{"compound": "a single Si adatom on Ni(100)", "method": "RPBE", "remark": "not checked against measurements", "adsorption energy referenced to the isolated gas-phase atom (negative if bound) [eV]": -5.339}
{"compound": "individual Sb atom on the (111) surface of Al", "method": "GGA-PBEsol", "remark": "not checked against measurements", "adsorption energy referenced to the isolated gas-phase atom (negative if bound) [eV]": -3.563}
{"compound": "isolated gold adatom on the (110) surface of tungsten subjected to 1.5% tensile biaxial strain", "method": "r2SCAN+rVV10", "remark": "this method missed its lab check on metal adatoms", "adsorption energy referenced to the isolated gas-phase atom (negative if bound) [eV]": -4.272}
{"compound": "a single Bi adatom on Ru(0001), with a full layer of H in fcc hollows", "method": "r2SCAN+rVV10", "remark": "this method missed its lab check on metal adatoms", "adsorption energy referenced to the isolated gas-phase atom (negative if bound) [eV]": -2.972}
{"compound": "a single Pd adatom on Au(100)", "method": "GGA-PBEsol", "remark": "the same calculation in r2SCAN+rVV10 missed its lab check on metal adatoms", "adsorption energy referenced to the isolated gas-phase atom (negative if bound) [eV]": -3.792}
{"compound": "single Cr adatom on 4H-SiC(0001), with one H on each top Si atom", "method": "HSE06+D3(BJ)//r2SCAN+rVV10", "remark": "the same calculation in r2SCAN+rVV10 missed its lab check on metal adatoms", "adsorption energy referenced to the isolated gas-phase atom (negative if bound) [eV]": -0.577}
{"compound": "single Ir adatom on monolayer MoTe2", "method": "HSE06+D3(BJ)//r2SCAN+rVV10", "remark": "the same calculation in r2SCAN+rVV10 missed its lab check on metal adatoms", "adsorption energy referenced to the isolated gas-phase atom (negative if bound) [eV]": -3.416}
{"compound": "single Ag atom adsorbed on clean InAs(110)", "method": "rev-vdW-DF2", "remark": "the same calculation in r2SCAN+rVV10 missed its lab check on metal adatoms", "adsorption energy referenced to the isolated gas-phase atom (negative if bound) [eV]": -1.661}
{"compound": "a single Ti adatom on Pt(111) under 1.5% of biaxial compression", "method": "RPBE", "remark": "the same calculation in r2SCAN+rVV10 missed its lab check on metal adatoms", "adsorption energy referenced to the isolated gas-phase atom (negative if bound) [eV]": -6.214}
{"compound": "individual Cr atom on the (100) surface of Rh", "method": "r2SCAN+rVV10", "remark": "this method missed its lab check on metal adatoms; the program warned about an electronic state; functionals disagree on its spin", "adsorption energy referenced to the isolated gas-phase atom (negative if bound) [eV]": -3.682}
{"compound": "individual Ti atom on the (111) surface of Pd", "method": "r2SCAN+rVV10", "remark": "this method missed its lab check on metal adatoms; the slab's magnetism may be an artefact", "adsorption energy referenced to the isolated gas-phase atom (negative if bound) [eV]": -5.900}
{"compound": "a single Bi adatom on Si(100)-(2×1), with one Cl on each dimer atom", "method": "GGA-PBEsol", "remark": "the same calculation in r2SCAN+rVV10 missed its lab check on metal adatoms; the adatom is metastable, as it's lower once it enters or rearranges the surface", "adsorption energy referenced to the isolated gas-phase atom (negative if bound) [eV]": -0.099}